At the r²SCAN level, a sheet of SbP [P-1] (4 layers) (remark: doubtful) shows a vacuum work function of 4.54 eV.